Computed values

According to rev-vdW-DF2, CC(C)O/Ir(100) has a minimum adsorbate–surface C–Ir distance of 1.94 angstrom, a C-C bond length of the adsorbed species of 1.50 angstrom and an intra-adsorbate C–O bond length of 1.20 angstrom.